Calculated properties

| Formula | Symmetry | System | Method | Remark | Substitutional energy [eV] |
|---|---|---|---|---|---|
| Cd2Zn4SSe5 | Cm, #8 | Zn-site Al (Al(Zn)) (site 4 of 4), site fraction 1/12 | GAM | doubtful: it includes the strain energy of another functional's geometry | 1.5 |
| chalcopyrite CdGeP2 | - | Ge-site Co (Co(Ge)), site fraction 1/8 | optPBE-vdW | - | 0.9 |
| Hg4Zn3Te7 | Cm, #8 | Hg-site In (In(Hg)) (site 4 of 4), site fraction 1/12 | optB88-vdW | doubtful: it includes the strain energy of another functional's geometry | -0.1 |
| SrIrZnO5 | C2/c, #15 | Zn-site Cd (Cd(Zn)), site fraction 1/4 | optB88-vdW | doubtful: it includes the strain energy of another functional's geometry | 1.4 |
| α-PbO2-type GeO2 | Pbcn, #60 | Ge-site Pt (Pt(Ge)), site fraction 1/16 | DFT-HSE06 | - | 3.7 |
| Li3RhH4 | Cmcm, #63 | Rh-site Co (Co(Rh)), site fraction 1/8 | r²SCAN+rVV10 | - | 1.4 |
| tetragonal PtS | - | Pt-site In (In(Pt)), site fraction 1/16 | DFT-PBEsol | - | 0.2 |
| ZrF4 | I4_1/amd, #141 | Zr-site Hf (Hf(Zr)), site fraction 1/8 | PET-OMat-S (machine-learned potential) | - | -0.3 |
| beta-Nb2C | P-31m, #162 | Nb-site Ti (Ti(Nb)), site fraction 1/18 | r²SCAN+rVV10 | - | -0.1 |
| CaBiS2Br | C2/m, #12 | S-site As (As(S)) (4-fold site), site fraction 1/12 | DFT-HSE06 | - | 2.3 |
| NiSi2 | Fm-3m | Rh substituting for Si, 1 in 32 | DFT-HSE06 | doubtful: it includes the strain energy of another functional's geometry | -2.1 |
| ZnIr2Te4 | I41/amd | In substituting for Zn, 1 in 4 | DFT-HSE06 | doubtful: it includes the strain energy of another functional's geometry | 1.0 |
| Ca2CuZn4Si3 | C222, #21 | Si-site Sn (Sn(Si)) (4-fold site), site fraction 1/9 | BEEF-vdW | - | -0.2 |
| SrP3 | C2/m, #12 | P-site As (As(P)) (site 2 of 4), site fraction 1/24 | DFT-PBEsol | - | 0.3 |
| MoAl5 | R-3c | Pt substituting for Mo, 1 in 8 | DFT-HSE06 | - | 0.4 |
| SrBiO3 | C2/c, #15 | Bi-site Sn (Sn(Bi)) (site 2 of 2), site fraction 1/8 | DFT-PBEsol | - | -1.4 |
| scheelite-type YVO4 | I4_1/a, #88 | Y-site Pb (Pb(Y)), site fraction 1/8 | DFT-HSE06 | doubtful: it includes the strain energy of another functional's geometry | 8.8 |
| MgHg3Se2Te2 | Pmm2, #25 | Hg-site Cu (Cu(Hg)) (next to 2 Se and 2 Te), site fraction 1/12 | BEEF-vdW | doubtful: it includes the strain energy of another functional's geometry | 0.2 |
| ScHf3Al8 | P3m1, #156 | Al-site Pb (Pb(Al)) (site 3 of 4), site fraction 1/24 | DFT-r2SCAN | - | 2.0 |
| TiCoSi | P31m, #157 | Ti-site Lu (Lu(Ti)), site fraction 1/9 | DFT-HSE06 | - | 1.0 |
| Cd8S5SeTe2 | Pmm2, #25 | Cd-site Cu (Cu(Cd)) (site 1 of 6), site fraction 1/16 | MACE-MPA-0 (machine-learned potential) | - | 0.8 |
| Ti3Ni4 | R-3, #148 | Ti-site Hf (Hf(Ti)), site fraction 1/12 | DFT-HSE06 | doubtful: it includes the strain energy of another functional's geometry | -0.2 |
| HfSnPtS6 | - | Al substituting for Pt in a sheet, 1 in 4 | N12 | doubtful: it includes the strain energy of another functional's geometry | -0.6 |
| Nb2W2STe7 | P3m1 | Sb substituting for S, 1 in 4 | MACE-MPA-0 (machine-learned potential) | doubtful: it includes the strain energy of another functional's geometry | 1.7 |